Crystal; Space group; System; Method; Remark; Longitudinal wave velocity of the polycrystalline aggregate [km s⁻¹]; Polycrystalline transverse sound velocity [km s⁻¹]; Elastic Debye temperature θD [K]
monoclinic AuCsSeTe2; C2/c; -; DFT-PBEsol; -; 1.961; 0.998; 102.3
Al5As3Sb2; Imm2; -; DFT-PBEsol; -; 5.254; 2.947; 332.6
PdMn7; Fm-3m; -; MACE-MPA-0 (machine-learned potential); -; 4.876; 2.909; 414.5
Ba3CaAu; Pm-3m; -; MACE-MPA-0 (machine-learned potential); -; 2.384; 1.283; 112.5
cubic CSc3Si; Pm-3m; -; MACE-MPA-0 (machine-learned potential); -; 7.995; 4.906; 624.3
cubic RhTi3; Fm-3m; -; MACE-MPA-0 (machine-learned potential); not the ground state; 5.311; 1.887; 255.2
Ga5As4P; Imm2; -; DFT-PBEsol; -; 5.092; 2.973; 349.8
MgCd3SeS3; R3m; -; DFT-PBEsol; -; 4.237; 1.944; 223.2
cubic Ga3N4Ti; Pm-3m; -; DFT-r2SCAN; -; 7.617; 4.216; 656.1
orthorhombic GeSi; Pmma; -; DFT-r2SCAN; -; 6.568; 4.003; 474.6
orthorhombic H3Mo2W; Cmcm; -; DFT-HSE06; -; 6.549; 3.673; 593.9
cubic BiCaCdNa; F-43m; -; PET-OMAD-S (machine-learned potential); -; 3.019; 1.701; 187.1
tetragonal AlC2Hf2InSc4; I4/mmm; -; DFT-PBEsol; -; 6.181; 3.833; 482.2
orthorhombic Al4As3Sb; Amm2; -; DFT (LDA); -; 5.533; 3.160; 363.6
orthorhombic LaSiZn; Pmmm; -; DFT-PBEsol; -; 5.202; 3.154; 372.7
B1 BaSe; -; -; DFT-r2SCAN; -; 3.767; 2.164; 215.4
orthorhombic Mo3Si2Ti; Fmm2; -; DFT-PBEsol; -; 7.133; 3.928; 536.2
cubic InPtZr6; Pm-3; -; PET-MAD-S 1.6 (machine-learned potential); -; 4.280; 2.193; 263.6
CoGaGe; F-43m; -; PET-OMAD-S (machine-learned potential); -; 5.061; 2.506; 344.0
orthorhombic Al4As4GaSb; Imm2; -; DFT-PBEsol; -; 5.310; 2.994; 343.4
cubic AuBa2O6Sc; Fm-3m; -; PET-MAD-S 1.6+D3(BJ) (machine-learned potential); -; 5.937; 3.463; 477.9
monoclinic C4Hf2NbTa3; C2; -; DFT-PBEsol; -; 5.697; 3.325; 461.2
cubic Mg3Si2Zn; Pn-3m; -; DFT-HSE06; -; 6.649; 4.014; 484.8
cubic CuTi3; Pm-3n; -; EAM (force field); -; 5.010; 2.248; 296.8
monoclinic AgAl3Cu2S6; C2; -; DFT-PBEsol; -; 5.799; 2.803; 352.4
cubic FeMn2Sn; F-43m; -; PET-OMat-S (machine-learned potential); -; 4.621; 2.488; 347.0
cubic FGeNSnSr6; F-43m; -; SG4; -; 4.293; 2.687; 293.5
monoclinic As3Ga3InSb; Pm; -; DFT-PBEsol; -; 4.383; 2.498; 281.1
monoclinic Ga2NP; Cm; -; DFT-PBEsol; -; 6.330; 3.570; 475.5
TiInSi; Cmcm; -; DFT-PBEsol; -; 5.399; 2.953; 381.0
cubic Al2CoFe; Fm-3m; at 15 GPa; PET-OMAD-S (machine-learned potential); -; 8.166; 4.666; 704.0
RbCrTeS; Cm; -; DFT-PBEsol; -; 3.838; 2.097; 236.9